Computed values

Within HSE06-D3(BJ)//r2SCAN+rVV10 with a ωB97M-V cluster correction, the etch step (*Si)2(*SiH)Si(OH) + HF(g) → (*Si)(*SiH)SiF(OH) + *SiH (HF breaking the Si-Si back bond) on Si(100)-2×1 with the dangling bond of every dimer atom saturated by one H (1.18 nm² cell) (remark: not checked against measurements) is found to have a ΔE_ads prior to reaction (< 0 when bound) of -0.49 eV and a ΔE (separated reactants → product) of -0.82 eV.